First-principles data

When tetragonal SrAgTeCl (P4/nmm) is calculated with DFT-r2SCAN, the hole effective mass mh* harmonically averaged over directions is 0.570 m_e. When cubic WMoIrAl (F-43m) is calculated with DFT-PBEsol, the bulk modulus B is 273 GPa. When hexagonal Y3IrNi2Al3 (P-62m) is calculated with DFT-PBEsol, the bulk modulus B is 107 GPa. When MoAuZn (P4mm) is calculated with PET-OMAD-S (machine-learned potential) (remark: without LO-TO splitting), the highest optical phonon frequency at Γ is 225 cm⁻¹. When Ni8Ga (I4/mmm) is calculated with r2SCAN+rVV10, the electronic DOS in a window of about ±0.2 eV centered on the Fermi energy is 0.991 states/eV per atom, the spin polarisation of the electronic states near the Fermi level is -62.83 % and the maximum site-projected spin moment is 0.603 Bohr magnetons. We ran DFT-HSE06 on rhombohedral Al2O3 (R3m) (on the lattice of Ga2O3) and found that its calculated band-gap energy is 4.9 eV. In experiments on unstrained Al2O3 (phase not stated), the band gap is 8.8 eV (approximate). We ran DFT-r2SCAN on rhombohedral Y2N (R-3m) and found that its formation energy is -1.2 eV per atom. We ran HSE06+D3 on trigonal Zn2Al2Se3Te2 (P-3m1) and found that its V/N is 25 Å3/atom. We ran CAM-B3LYP on rhombohedral ordered In0.6Ga0.4As0.8P0.2 (R3m) and found that its calculated band-gap energy is 2.6 eV. We ran DFT-PBEsol on monoclinic In6SbPTe4 (C2/m) and found that its Debye temperature ΘD from the average sound velocity is 214.8 K. We ran DFT-PBEsol on monoclinic ordered Mg0.5Zn0.5S0.75Se0.25 (Pm) (+0.8% uniaxial strain along [010]) and found that its calculated band-gap energy is 2.2 eV. When CsCl-type RuSi (Pm-3m) (-1.2% uniaxial strain along [111]) is calculated with DFT (LDA), the electronic DOS in a window of about ±0.2 eV centered on the Fermi energy is 0.112 states/eV per atom. When monoclinic YAgPb2S4 (P2/m) is calculated with DFT (LDA), the Debye temperature ΘD from the average sound velocity is 246.3 K. We ran SCAN on Mn8B3C (P422) (remark: doubtful: it includes the strain energy of another functional's geometry) and found that its formation energy is 0.0 eV per atom. We ran SevenNet-0 (machine-learned potential) on Lu5In (P4/mmm) (remark: without LO-TO splitting) and found that its highest optical phonon frequency at Γ is 103 cm⁻¹. When cubic Pt2CuLi (Fm-3m) is calculated with DFT-HSE06, the electronic DOS in a window of about ±0.2 eV centered on the Fermi energy is 0.381 states/eV per atom, the average Fermi velocity is 6.374 10⁵ m/s, the Hill shear modulus is 35.24 GPa, the polycrystalline Young's modulus (Hill) is 98.34 GPa, the C11 is 163.6 GPa and the C12 is 152.9 GPa. We ran DFT-HSE06 on tetragonal VPtO4 (I41md) (remark: not the ground state) and found that its calculated smallest valence-to-conduction band gap at the same k-point is 2.552 eV and its maximum site-projected spin moment is 0.876 Bohr magnetons. When Rb2InBiCl6 (R3) is calculated with LAK, the calculated band-gap energy is 2.5 eV. We ran DFT-PBEsol on cubic Rb2LiIrO6 (Fm-3m) and found that its k (193 nm) is 1.182. We ran HISS on monoclinic InGeS3 (C2/m) (-3% biaxial strain in the (001) plane, other dimensions held) and found that its calculated smallest valence-to-conduction band gap at the same k-point is 2.448 eV. When tetragonal ordered Zn0.5Cd0.5O (P4/mmm) (+2.4% uniaxial strain along [001]) is calculated with MACE-MPA-0 (machine-learned potential), the wavenumber of the lowest-lying optical phonon at the Brillouin zone centre (negative if imaginary) is -151.8 cm⁻¹. We ran DFT-r2SCAN on trigonal Ta5W (P-3m1) (at 8 GPa) (remark: without LO-TO splitting) and found that its highest optical phonon frequency at Γ is 189 cm⁻¹. We ran DFT-r2SCAN on tetragonal La2CuZnN (P4/mmm) and found that its D_calc is 6.711 g/cc, its mean nearest-neighbour distance is 2.455 Å, its lattice parameter a is 5.219 Å, its unit-cell parameter c is 3.822 Å and its mean Cu-site bond distance (CN = 2) is 1.911 Å. When orthorhombic Pb2CdSSe2 (Imm2) is calculated with DFT-r2SCAN, the wavenumber of the lowest-lying optical phonon at the Brillouin zone centre (negative if imaginary) is -32.12 cm⁻¹. When hexagonal TiZr2N3 (P63/mmc) is calculated with TM, the electronic DOS in a window of about ±0.4 eV centered on the Fermi energy is 0.491 states/eV per atom. When cubic ordered ScSe0.75S0.25 (Pm-3m) is calculated with DFT (LDA), the V/N is 18 Å3/atom. When orthorhombic In3P2As (C222) is calculated with DFT-r2SCAN, the formation energy is -0.4 eV per atom. We ran SevenNet-0 (machine-learned potential) on monoclinic Mg2HfTaN4 (P2/m) and found that its wavenumber of the lowest-lying optical phonon at the Brillouin zone centre (negative if imaginary) is 78.60 cm⁻¹. We ran DFT-PBEsol on orthorhombic NbIrRhPt (Pmmm) and found that its lattice parameter a is 3.825 Å, its cell length b is 3.912 Å, its unit-cell parameter c is 3.933 Å, its D_calc is 16.45 g/cc and its mean nearest-neighbour distance is 2.736 Å. We ran PET-OMat-S (machine-learned potential) on rhombohedral Sc3C2 (R-3m) and found that its formation energy is -0.5 eV per atom. We ran DFT-r2SCAN on orthorhombic Sr2Bi2Se7 (Imma) and found that its wavenumber of the lowest-lying optical phonon at the Brillouin zone centre (negative if imaginary) is -152.2 cm⁻¹. We ran DFT-r2SCAN on monoclinic Pt3Sn4 (C2/m) and found that its electronic DOS in a window of about ±0.4 eV centered on the Fermi energy is 0.320 states/eV per atom and its maximum zone-centre phonon frequency ω_max of the modelled cell is 200.0 cm⁻¹.